With r²SCAN, we obtain for YMn3Ni2 (space group Amm2) an electric field gradient (EFG) V_zz at yttrium nuclei of 5.20 ×10²¹ V/m², a η of the EFG at Y of 0.24, an electric field gradient (EFG) V_zz at nickel nuclei of -0.75 ×10²¹ V/m², a η of the EFG at Ni of 0.75, a Ni quadrupolar coupling magnitude of 2.93 MHz and a highest ν_NQR(Ni) of 1.60 MHz.
Calculations on CaAu2ZnGa2 (space group P-3m1) with r²SCAN yield an electric field gradient (EFG) V_zz at gold nuclei of 13.7 ×10²¹ V/m² and a η of the EFG at Au of 0.00.
Calculations on ordered MgSe0.75S0.25 (space group Pmn2_1) with r²SCAN (remark: signs depend on the cell's orientation) yield a second-order NLO tensor element d33 of -0.62 pm/V.
Calculations on Pt4B (space group R-3m) with r²SCAN yield an electric field gradient (EFG) V_zz at boron nuclei of -0.34 ×10²¹ V/m², a B quadrupolar coupling magnitude of 0.336 MHz and a highest ν_NQR(B) of 0.168 MHz.
Calculations on KAsO3 (space group P2_12_12_1) with r²SCAN yield a √⟨u²⟩ per Cartesian component for K at 0 K of 0.067 Å, a √⟨u²⟩ per Cartesian component for As at 0 K of 0.043 Å and a √⟨u²⟩ per Cartesian component for O at 0 K of 0.073 Å.
Calculations on HfNiIrPt (space group Pmmm) with r²SCAN yield an electric field gradient (EFG) V_zz at iridium nuclei of 11.5 ×10²¹ V/m², a η of the EFG at Ir of 0.91, an Ir quadrupolar coupling magnitude of 228 MHz and a highest ν_NQR(Ir) of 128 MHz.
Calculations on Ir2HfGa (space group I4/mmm) with r²SCAN yield a Hf quadrupolar coupling magnitude of 507 MHz and a highest ν_NQR(Hf) of 109 MHz.
With r²SCAN, we obtain for CaNiAsN (space group P4/nmm) an A_U of 0.12.
With r²SCAN, we obtain for Sm2Mn3Sb4S12 (space group P-1) a Neel point ignoring 4f magnetism of 59 K and a lowest magnon velocity of 0.99 km s⁻¹.
Calculations on BiOI on GeI2 with r2SCAN+rVV10 yield an interface dipole Δ of 0.007 eV.
Calculations on Sr2CdUO6 (space group P21/c) with r2SCAN+SOC yield an undoped electrical conductivity over relaxation time along the best-conducting direction at 900 K of 0.00023 ×10¹⁸ per Ω m s, a second-largest eigenvalue of the σ/τ tensor at zero doping and 900 K of 0.00018 ×10¹⁸ per Ω m s and an undoped electrical conductivity normalised by relaxation time τ (third principal axis, 900 K) of 0.00018 ×10¹⁸ per Ω m s.
With r2SCAN+rVV10 with HSE06 band edges, we obtain for AlGa3N4 (010) [wurtzite (11-20)] on a Bi2SiO5 (100) substrate (remark: this method missed its lab check) a conduction band step from Bi2SiO5 to AlGa3N4 of 0.80 eV.
With HSE06+SOC, we obtain for alpha-CdP2 an electrical conductivity per relaxation time σ/τ of the undoped material at 900 K of 2.2e-05 ×10¹⁸ per Ω m s.
With r2SCAN+SOC, we obtain for Sr2MnTiO6 (space group P4/mmm) an orbital contribution to the Mn magnetic moment with spins oriented along the c axis of -0.014 μ_B and a μ_orb of Mn (spins ∥ a) of -0.015 μ_B.
Calculations on a nitrogen interstitial (N(i)) in luzonite-type In0.25Ga0.75N with r2SCAN with HSE06 band edges (remark: further charges may be stable) yield a (3+/2+) level relative to the valence band maximum of 0.12 eV.
Calculations on CuMoBr6 (space group R-3) with HSE yield a magnitude of the largest Mo magnetic moment within atomic spheres of 1.68 μ_B, a magnitude of the largest Cu magnetic moment within atomic spheres of 0.52 μ_B and a magnitude of the largest Br magnetic moment within atomic spheres of 0.12 μ_B.